CaLu2O4 (Fd-3m) was studied in HSE06, where its computed width of the largest electronic gap close to E_F equals 5.439 eV and its computed gap between the highest occupied and lowest unoccupied levels equals 5.439 eV.
The (110) surface of MgHg2SSe2 (Cmc21) (12.6 Å film) was studied in HSE06, where its computed bandgap energy equals 1.88 eV.
Within PBEsol, the (11-20) face of K1 Rh1 Se2 (R-3m) (9.6 Å thick film) is found to have a surface formation energy of 0.73 J m⁻².
The (010) face of Co4 Ir1 Ru1 (Amm2) (7.8 Å thick film) was studied in LDA, where its mean density of states in a window of roughly ±0.2 eV centred on E_F equals 1.401 states/eV per atom, its spin polarization around the Fermi energy equals -36.41 % and its largest single-site spin moment (m_max) equals 1.782 Bohr magnetons.